DFT results

DFT-r2SCAN run on Sr-Ir-In compound SrIr2In2 (I4/mmm) finished: modulus of elasticity in shear = 34 GPa, elastic modulus = 91 GPa
DFT-r2SCAN run on Sc-Ru-Zn compound Sc2RuZn5 (Pn-3m) finished: modulus of elasticity in shear = 26 GPa, elastic modulus = 72 GPa
r²SCAN+U run on iron titanium oxide FeTiO4 (I41md) finished: modulus of elasticity in shear = 93 GPa, elastic modulus = 240 GPa
DFT-r2SCAN run on rhenium osmium boride ReOs3B (P63mc) finished: modulus of elasticity in shear = 236 GPa, elastic modulus = 592 GPa
DFT-PBE run on zirconium cobalt hydride ZrCoH3 (Cmcm) finished: modulus of elasticity in shear = 70 GPa, elastic modulus = 181 GPa
r²SCAN+U run on calcium manganese oxide CaMnO3 (Imma) finished: modulus of elasticity in shear = 75 GPa, elastic modulus = 199 GPa
r²SCAN+rVV10 run on iron gallium selenide FeGa2Se4 (P-42m) finished: modulus of elasticity in shear = 27 GPa, elastic modulus = 68 GPa
r²SCAN+rVV10 run on Ag2HgO2 (P43212) finished: modulus of elasticity in shear = 16 GPa, elastic modulus = 44 GPa
DFT-r2SCAN run on Ba-Zn-Pb compound BaZnPb (P63/mmc) finished: modulus of elasticity in shear = 25 GPa, elastic modulus = 61 GPa
DFT-r2SCAN run on europium nickel platinum hydride EuNi2Pt3H3 (P6mm) finished: modulus of elasticity in shear = 50 GPa, elastic modulus = 134 GPa
DFT-PBE run on TmPd2In (Fm-3m) finished: modulus of elasticity in shear = 36 GPa, elastic modulus = 97 GPa
r²SCAN+U run on rhombohedral CuFeO2 finished: modulus of elasticity in shear = 52.7 GPa, elastic modulus = 142 GPa